Simulation summary

RPBE+D3 run on Al6N3As2P in P31m, trigonal (remark: doubtful: it includes the strain energy of another functional's geometry) finished: Al2NP–Al2NAs mixing energy (P3m1 endmembers as reference) = 1.272 meV/atom
LDA run on Al6N3AsP2 in P31m finished: Al2NP–Al2NAs mixing energy (P3m1 endmembers as reference) = 1.108 meV/atom